Computed values

According to DFT (PBEsol), Mo₂N₃ (131) in Cmcm, #63 has a surface energy per unit area of 1.58 J/m^2.

According to r2SCAN+rVV10, Pt₉As₈ (110) in Fm3̄m, #225 has a surface energy per unit area of 1.19 J/m^2.

At the DFT (r2SCAN) level, the (11-21) surface of Sr3Ga2Ge4O14 in P321 (remark: may be polar) shows a surface energy per unit area of 1.23 J/m^2.

At the DFT (r2SCAN) level, Co₃BeAl₂ (112̄0) in P3̄m1, #164 (spin-unpolarized) shows a surface energy per unit area of 2.73 J/m^2.

At the DFT (r2SCAN) level, CaPrGe₃ (150) in Cmcm, #63 shows a surface energy per unit area of 0.65 J/m^2.

According to DFT (r2SCAN), Fe₂RuRh₃Sn₂ (211) in Pn3̄m, #224 has a surface energy per unit area of 1.68 J/m^2.

At the r2SCAN+rVV10 level, the (100) surface plane of Bi₂S₃ (bismuth sulphide) in C2/m, #12 shows a surface energy per unit area of 0.20 J/m^2.

At the DFT (r2SCAN) level, the (01-12) surface of NiCuGa3 in P3m1 (no spin) shows a surface energy per unit area of 1.19 J/m^2.